Calculated properties

r2SCAN meta-GGA gives Sr2TaN3 (space group Cmcm) an electrons per atom (filled shells, Ta 5d) of 2.8, a band centre from the valence band top (filled shells, Ta 5d) of -3.35 eV, an electrons per atom (filled shells, N 2p) of 4.4 and a band centre from the valence band top (filled shells, N 2p) of -2.32 eV.